Hg2OS in No. 8 by r²SCAN => mean distance between the Hg site and its first-shell neighbors 2.321 Å